Calculated properties

[LAK on r2SCAN geometries] amorphous InGaZnO4 with a low mass density of 5.24 g cm⁻³, In atom (bonded to 5 O; 3.59 Å from the defect) at an O vacancy holding two H (charge 0; as two H on metals; the missing O was bonded to 2 In and 2 Zn; nearest metals Zn at 2.1 Å, In at 2.2 Å, Zn at 2.6 Å, In at 3.2 Å and Ga at 3.4 Å) (remark: such values missed their lab check, which had only other elements; a learned potential made the glass; includes a lasting rearrangement of the glass): ¹¹⁵In quadrupole coupling C_Q (eQV_zz/h) = -199 MHz